First-principles data

| formula | method | remark | segregation energy from its most stable site in bulk Ru (negative if bound) [eV] |
|---|---|---|---|
| C diffusion along the (21-31) twin boundary in hcp Ru | RPBE | the same calculation in r2SCAN missed its lab check | -1.26 |